compound & symmetry & system & theory & result \\
\hline
ordered Sr₀.₅Ca₀.₅O & P6̄m2 & - & rigid-ion Morse (force field) & lowest q = 0 optical phonon frequency ν_opt (minus sign if imaginary) 149.3 cm^-1 \\
CrTa₃O₈ & Immm & on the lattice of V3CrO8 & LDA & net magnetization 0.21 Bohr magnetons per atom \\